{"compound": "Ga₂PdRu", "space_group": "Fm3̄m", "method": "HISS", "remark": "without LO-TO splitting", "highest optical phonon frequency at Γ [cm⁻¹]": 200}
{"compound": "zinc germanium nitride", "space_group": "R3̄m", "method": "DFT (PBEsol)", "Debye temperature (elastic) [K]": 587.6}
{"compound": "HfMg₂O₄", "space_group": "C2/m", "method": "PBEsol+U", "volume [Å³ per atom]": 12.9}
{"compound": "ZnAuPd", "space_group": "I4mm", "method": "PET-OMAD-S (machine-learned potential)", "B0 [GPa]": 158}
{"compound": "AuAgY₂Sr₂Se₆", "space_group": "Amm2", "method": "PET-OMAD-S (machine-learned potential)", "volume [Å³ per atom]": 24.5}
{"compound": "MgSr₂Sb₂", "space_group": "Cmc2₁", "system": "-2.4% uniaxial strain along [001], other dimensions held", "method": "DFT (r2SCAN)", "E_strained − E_unstrained [meV per atom]": 2.436, "uniaxial tensile stress (negative in compression) [GPa]": -0.946}
{"compound": "Li2GeSe3", "space_group": "Imm2", "method": "DFT-LDA", "theoretical VBM–CBM gap [eV]": 0.53}
{"compound": "MgTa3B8", "space_group": "P6/mmm", "method": "DFT (r2SCAN)", "electronic density of states near the Fermi level (within about 0.4 eV) [states/eV per atom]": 0.235}